Simulation summary

Crystal  Space group  Functional  Average volume per atom [Å^3/atom]
KSi25P5  Imm2  r2SCAN+rVV10  20.4